Calculated properties

formula & symmetry & method & result \\
\hline
tetragonal YCuIn$_{2}$ & I4/mmm & r2SCAN meta-GGA & theoretical density 7.43 g/cm3; formation energy with respect to competing phases 20 meV per atom; energy of cohesion 3.65 eV per atom; DOS at the Fermi level 0.28 per eV per atom \\
half-Heusler TiPdSn & - & r²SCAN+rVV10 & a-axis lattice thermal conductivity at 300 K (r2SCAN, phonon BTE) 15.60 W m⁻¹ K⁻¹; component of the lattice thermal conductivity tensor along b at 300 K (DFT-r2SCAN, BTE) 15.60 W m⁻¹ K⁻¹; c-axis κ$_{lat}$ at 300 K from first-principles Boltzmann transport (r²SCAN) 15.60 W m⁻¹ K⁻¹; phonon mean free path at 50% cumulative lattice thermal conductivity at 300 K (BTE, r2SCAN) 102.0 nm; mean κ$_{lat}$ at 300 K with no phonon–isotope scattering (r2SCAN phonon BTE) 16.32 W m⁻¹ K⁻¹; four-phonon scattering rate of heat-carrying phonons normalized to their total rate at 300 K (Boltzmann equation, r2SCAN functional) 4.6 % \\